Computed values

monoclinic GeAs2O4 (space group #14), antisite Ge on the As sublattice, site 4e at 0.27 0.59 0.71 | r2SCAN with HSE06 band edges (remark: further charges may be stable) | transition level above valence band (0/-1): 1.16 eV | transition level below conduction band (0/-1): 2.82 eV